DFT results

TiCo₂Pt (P4/mmm) | r²SCAN | log moment slope with log volume: 1.51 | hydrostatic bulk modulus: 195 GPa
Zr6RuIn (R-3) | r²SCAN | nearest neighbours (Zr–Ru): 2.71 Å | nearest neighbours (Zr–In): 3.16 Å
V5Ga3 (I4/mcm) | r²SCAN | states at the Fermi level per eV per atom of its element (V 3d): 0.31 | states at the Fermi level per eV per atom of its element (Ga 4s): 0.004 | states at the Fermi level per eV per atom of its element (Ga 4p): 0.057
CrZn₁₅ (P6̄m2) | r²SCAN | bulk modulus: 94 GPa
NbNi₂Zn₂ (Cmmm) | r²SCAN | absorption of a small sphere in water (400 to 700 nm): 15 μm²/μm³ | absorption of a small sphere in water (700 to 1350 nm): 3.6 μm²/μm³
HfCoBC (P4/nmm) | r²SCAN | states at the Fermi level per eV per atom of its element (Hf 5d): 0.14 | states at the Fermi level per eV per atom of its element (Co 3d): 0.68 | states at the Fermi level per eV per atom of its element (B 2p): 0.037 | states at the Fermi level per eV per atom of its element (C 2p): 0.056
Y₃AmV₄O₁₆ (C222) | r2SCAN shifted to the HSE06 gap | refractive index at long wavelengths: 1.98 | electronic permittivity: 3.93 | refractive index at 589 nm: 2.03 | birefringence at long wavelengths: 0.151 | birefringence at 589 nm: 0.162 | Abbe number: 31
NaDyO2 (I41/amd) | r²SCAN | distance to the next valence band: 0.00 eV
AgCl2 (C2/m) | r2SCAN+rVV10 shifted to the HSE06 gap | onset of direct absorption at 10 per μm: 1.63 eV | efficiency of an ideal solar cell 0.5 μm thick by direct absorption: 30.7 %
Fe₂Rh₃Cu (P4/mmm) | r²SCAN | field gradient Vzz (Fe): 1.33 ×10²¹ V/m² | field gradient's asymmetry (Fe): 0.00 | field gradient Vzz (Cu): 1.49 ×10²¹ V/m² | field gradient's asymmetry (Cu): 0.00 | quadrupole coupling size (Cu): 7.90 MHz | highest NQR line (Cu): 3.95 MHz
TiTaVRh (P4mm) | r²SCAN | interband ε2 (0.5 eV): 81 | interband ε2 (0.75 eV): 85 | interband ε2 (1 eV): 65 | interband ε2 (1.25 eV): 41 | interband ε2 (1.5 eV): 32 | interband ε2 (2 eV): 24
ScFe₃Si₂ (P6/mmm) | r²SCAN | net moment: 0.00 μB per atom